Simulation summary

formula	symmetry	system	functional	frequency below which phonons contribute 50% of κL [cm-1]	frequency below which phonons contribute 90% of κL [cm-1]
Au2InGaO6	C2/c	at 300 K	r2SCAN meta-GGA	61	185
Tl2MnSnTe4	I-42m	at 300 K	r2SCAN+rVV10	23	172
SrYO(BO3)	Pnma	at 300 K	r2SCAN meta-GGA	61	203
wulfenite (PbMoO4)	I41/a	at 300 K	r2SCAN meta-GGA	47	326
Ba3In2As4	C2/c	at 600 K	r2SCAN+rVV10	27	82
CaAsP	Pm	at 300 K	r2SCAN meta-GGA	60	142
Y2MnSnO6	R3	at 300 K	r2SCAN+U	59	158
orthorhombic Bi₂NiO₆	Pnnm	at 600 K	r2SCAN+U	61	115
KNaNdNbO5	P4/nmm	at 300 K	r2SCAN meta-GGA	50	308
Ba2Si3O8	P21	at 300 K	r2SCAN meta-GGA	43	495
monoclinic Sn₅O₆	P2₁/c	at 300 K	r2SCAN+rVV10	41	151
orthorhombic CrSbO₄	Cmmm	at 600 K	r2SCAN+U	117	301
SrAg2SnSeS3	P1	at 300 K	r2SCAN+rVV10	27	97
L12 FeNi₃	-	at 300 K	r2SCAN meta-GGA	164	226
cubic NaSrRhH₆	F4̄3m	at 300 K	r2SCAN meta-GGA	59	108
rhombohedral Mg₄SnSi	R3̄m	at 600 K	r2SCAN meta-GGA	64	203
MgNi2TeO6	P21/c	at 300 K	r2SCAN+U	63	276
trigonal K₂PtC₂	P3̄m1	at 300 K	r2SCAN meta-GGA	57	419
cubic Ba₂PtZrO₆	Fm3̄m	at 300 K	r2SCAN meta-GGA	70	212
trigonal YRhTeO₆	P3̄1c	at 600 K	r2SCAN meta-GGA	75	190
Tl2HfSe3	P21/m	at 300 K	r2SCAN+rVV10	23	119
triclinic CoNb₂S₆	P1̄	at 600 K	r2SCAN+rVV10	76	195
cubic In₇GaP₈	F4̄3m	at 600 K	r2SCAN+rVV10	49	88
tetragonal MgZnO₂	I4̄2d	at 600 K	r2SCAN meta-GGA	73	190
tetragonal In₂SbAs	P4̄m2	at 300 K	r2SCAN+rVV10	31	73
tetragonal Gd₂Ge₂O₇	P4₁2₁2	at 600 K	r2SCAN meta-GGA	53	115
trigonal Mg₅TeSe₄	P3m1	at 300 K	r2SCAN+rVV10	54	97
spinel ZnGa₂O₄	-	at 300 K	r2SCAN meta-GGA	59	149
rhombohedral YOCl	R3̄m	at 300 K	r2SCAN+rVV10	76	154
monoclinic CuMoO₃F₂	P2₁/m	at 300 K	r2SCAN meta-GGA	89	604
trigonal Mg₃Ta₆O₁₁	P3̄m1	at 300 K	r2SCAN meta-GGA	56	120
orthorhombic CuCoGeS₄	Imma	at 600 K	r2SCAN meta-GGA	57	148